DFT results

compound, symmetry, case, functional, remark, result
WOSCl2, "Imm2, no. 44", -, DFT-HSE06, -, computed band gap 2.86 eV
K2In2SnO6, "C2/m, no. 12", -, perturbation theory (r2SCAN), -, "electronic permittivity, as AMSET was given it 3.3"
silver(I) metaphosphate, "P212121, no. 19", -, DFT-HSE06, -, computed band gap 3.86 eV
PbTeS3, "P212121, no. 19", temperature: 300, Boltzmann equation in r2SCAN, -, mean lattice thermal conductivity at 300 K by the Boltzmann equation in r2SCAN 0.41 W/(m K)
delafossite copper scandium oxide, "R-3m, no. 166", -, "r2SCAN, of the electrons alone, at long wavelengths", -, refractive index 2.350; birefringence 0.188
Sc2B2O5F2, "I-42m, no. 121", -, DFT-r2SCAN, -, magnetic moment 0.00 μB per atom
rutile GeO2, P42/mnm, -, DD-r2SCANH with spin-orbit coupling, -, excess of the least direct gap over the band gap by DD-r2SCANH 0.00 eV
Cs3Ta3O6(BO3)2, "P31m, no. 157", -, DFT-r2SCAN, with spin-orbit coupling, energy above competing phases 41 meV/atom